{"formula": "potassium palladium chloride K2PdCl6", "sg": "No. 225", "xc": "r²SCAN", "calculated largest eigenvalue gap in the neighborhood of the Fermi level [eV]": 1.353, "calculated E_LUMO − E_HOMO [eV]": 1.353}
{"formula": "BiSbSc2Se4Te2", "sg": "No. 1", "case": "point defect S_Te (next to 2 Bi and 1 Sb), 1 out of 6", "xc": "HSE", "calculated largest eigenvalue gap in the neighborhood of the Fermi level [eV]": 0.962, "calculated E_LUMO − E_HOMO [eV]": 0.962}
{"formula": "BGaP2", "sg": "No. 156", "case": "neutral point defect V_B, cell size N_atoms = 36", "xc": "LDA", "remark": "doubtful", "calculated largest eigenvalue gap in the neighborhood of the Fermi level [eV]": 0.318, "calculated E_LUMO − E_HOMO [eV]": 0.000}
{"formula": "tin nitride Sn3N4", "sg": "No. 159", "case": "neutral point defect V_Sn (site 1 of 2), cell size N_atoms = 28", "xc": "PBE0", "calculated largest eigenvalue gap in the neighborhood of the Fermi level [eV]": 1.958, "calculated E_LUMO − E_HOMO [eV]": 1.958, "total spin moment per cell [μ_B]": 4, "largest local spin magnetic moment μ_spin [μ_B]": 0.745, "experiment": "undoped Sn3N4 (γ, spinel, Fd-3m): band gap 1.6 eV (direct, approximate)"}
{"formula": "hafnium zirconium oxide Hf3ZrO8", "sg": "No. 121", "case": "neutral point defect V_O (10-fold site), cell size N_atoms = 24", "xc": "GGA-PBE", "calculated largest eigenvalue gap in the neighborhood of the Fermi level [eV]": 2.561, "calculated E_LUMO − E_HOMO [eV]": 1.115}
{"formula": "Ge3Si", "sg": "No. 156", "xc": "HSE06@PBE", "calculated largest eigenvalue gap in the neighborhood of the Fermi level [eV]": 0.792, "calculated E_LUMO − E_HOMO [eV]": 0.792}
{"formula": "BGeLiO4", "sg": "No. 82", "case": "neutral point defect V_B, cell size N_atoms = 35", "xc": "GGA-PBE", "calculated largest eigenvalue gap in the neighborhood of the Fermi level [eV]": 3.547, "calculated E_LUMO − E_HOMO [eV]": 0.688}
{"formula": "HSeY", "sg": "No. 187", "xc": "HSE", "calculated largest eigenvalue gap in the neighborhood of the Fermi level [eV]": 2.271, "calculated E_LUMO − E_HOMO [eV]": 2.271}
{"formula": "Pt4Se7Te", "case": "nanosheet", "xc": "r²SCAN", "calculated largest eigenvalue gap in the neighborhood of the Fermi level [eV]": 0.854, "calculated E_LUMO − E_HOMO [eV]": 0.854}
{"formula": "Na2S", "sg": "Pnma", "case": "neutral Na interstitial, 24-atom cell", "xc": "PBE+D3", "calculated largest eigenvalue gap in the neighborhood of the Fermi level [eV]": 2.173, "calculated E_LUMO − E_HOMO [eV]": 0.000}
{"formula": "silver zinc indium selenide AgZn2InSe4", "sg": "No. 1", "xc": "HSE03", "calculated largest eigenvalue gap in the neighborhood of the Fermi level [eV]": 0.677, "calculated E_LUMO − E_HOMO [eV]": 0.677}
{"formula": "LiMnNbO4", "sg": "P4322", "case": "neutral Li vacancy, 28-atom cell", "xc": "GGA-PBE", "calculated largest eigenvalue gap in the neighborhood of the Fermi level [eV]": 0.942, "calculated E_LUMO − E_HOMO [eV]": 0.000}
{"formula": "hexagonal La2O3", "sg": "P-3m1", "xc": "HSE06+D4", "calculated largest eigenvalue gap in the neighborhood of the Fermi level [eV]": 5.348, "calculated E_LUMO − E_HOMO [eV]": 5.348, "experiment": "band gap 5.4 eV"}
{"formula": "hafnium titanium oxide HfTiO4", "sg": "No. 113", "case": "neutral point defect H_i, cell size N_atoms = 24", "xc": "LAK", "remark": "doubtful", "calculated largest eigenvalue gap in the neighborhood of the Fermi level [eV]": 2.978, "experiment": "HfTiO4 (orthorhombic, Pbcn): optical gap 3.42 eV (film, as deposited, indirect allowed transition, XPS Hf:Ti 0.48:0.52, optical absorption)"}
{"formula": "cadmium zinc telluride CdZn2Te3", "sg": "No. 156", "case": "point defect In_Zn (site 1 of 2), 1 out of 8", "xc": "PBEsol+D3", "remark": "doubtful", "calculated largest eigenvalue gap in the neighborhood of the Fermi level [eV]": 0.520}
{"formula": "GeN8Si5", "sg": "No. 82", "xc": "HSE06@PBE", "calculated largest eigenvalue gap in the neighborhood of the Fermi level [eV]": 5.157, "calculated E_LUMO − E_HOMO [eV]": 5.157}